We ran PBEsol on La₂Cu₄Zn₃Hg [C222] and found that its formation energy from the elements is -0.21 eV atom⁻¹.
We ran r²SCAN on Rb₃AgBr₂ [I4/mmm] (remark: without LO-TO splitting) and found that its top zone-centre optical mode is 85 cm-1.
When CsH₂I [Pmmn] is calculated with optB88-vdW (remark: without LO-TO splitting), the top zone-centre optical mode is 4260 cm-1.
We ran SCAN on NbWIr₂ [Pmmm] and found that its density of states within about 0.2 eV of the Fermi energy is 0.605 states/eV per atom and its average vF is 6.296 10⁵ m/s.
We ran PBEsol on Ba₂CoO₃ [Immm] and found that its magnetic moment per atom is 0.25 Bohr magnetons per atom.
We ran PBEsol on V₆CN₂ [P-31m] and found that its atomic volume is 10.3 Å3/atom.
When Sn2GeSiO8 [Cmm2] is calculated with PBEsol, the lowest Γ-point phonon frequency excluding acoustic modes (imaginary reported as negative) is 131.6 cm-1, the mean electronic dielectric constant ε∞ is 4.387, the isotropic average of the lattice thermal conductivity tensor at 300 K is 17.77 W m⁻¹ K⁻¹, the mean phonon thermal conductivity κph at 300 K, excluding phonon-isotope scattering is 18.34 W m⁻¹ K⁻¹ and the n_avg (long-wavelength limit, mean over directions) is 2.095.
When MgZr₂Rh₃ [P4/mmm] is calculated with PET-OMat-S (machine-learned potential), the formation energy from the elements is -0.77 eV atom⁻¹.
We ran r²SCAN on Li₂HfZn₃ [P4/mmm] and found that its density of states within about 0.4 eV of the Fermi energy is 0.458 states/eV per atom.
When Mg₂Cd₃Se₂Te₃ [Imm2] (under 2 GPa) is calculated with r²SCAN (remark: without LO-TO splitting), the top zone-centre optical mode is 304 cm-1.
When Mg₄Cu₄Sn₃Sb [P-43m] is calculated with PET-OMAD-S (machine-learned potential), the K0 is 69 GPa.
We ran r²SCAN on ZrRuCoP2 [I-4m2] and found that its atomic volume is 13.6 Å3/atom.
When TiNb₅W₂Al₄ [I4mm] is calculated with r²SCAN+SOC, the atomic volume is 16.6 Å3/atom.
When CaPb₂MoO₆ [C2/m] is calculated with r²SCAN, the atomic volume is 14.2 Å3/atom.
When Ti₄ZrN₄ [I4/m] ((001)-plane biaxial strain: -1.5%) is calculated with r²SCAN-L, the density of states within about 0.2 eV of the Fermi energy is 0.507 states/eV per atom.
We ran r²SCAN on Cd₂Hg₂Se₃Te [P3m1] and found that its formation energy from the elements is -0.45 eV atom⁻¹.